Computed values

Crystal, Symmetry, Case, Functional, Result
Mo1 Nb2 Pt1, "Fm-3m, no. 225", -, WC, density of states N(E) averaged over approximately EF ± 0.2 eV 1.250 states/eV per atom; mean Fermi speed 3.395 10⁵ m/s
B1 Ni1 Rh2 Sc1, "P4/mmm, no. 123", -1.5% biaxial strain in the (110) plane, HSE, density of states N(E) averaged over approximately EF ± 0.2 eV 0.037 states/eV per atom; strain-induced change in total energy 6.789 meV/atom; direction-averaged in-plane stress σip (positive for tension) -5.731 GPa
Ge1 In1 N2 Zr4, "P-6m2, no. 187", -, WC, density of states N(E) averaged over approximately EF ± 0.2 eV 0.422 states/eV per atom
Hf4 Mo1 Pd1, "P4/mmm, no. 123", on the lattice of Ti4MoPd, r2SCAN+SOC, density of states N(E) averaged over approximately EF ± 0.2 eV 0.880 states/eV per atom